{"formula": "Rh at the Σ19 (116)[1-10] symmetric tilt grain boundary in bcc Mo", "case": "one solute atom per 0.61 nm²", "xc": "RPBE", "remark": "the same calculation in r2SCAN missed its lab check", "segregation energy from a substitutional site in bulk Mo (negative if bound) (most stable site) [eV]": -1.52}